DFT results

HSE06 gives Ir on Hf's site in monoclinic HfO2 [P21/c] (net spin 0 μB at charge -1 and 1 μB at charge -2) (remark: a lower electronic state was found; one charge is never the lowest (negative U); the host also self-traps holes; such energies were too low in their lab check) an E_em for hole capture at q = -2 (vertical, if radiative) of 1.56 eV.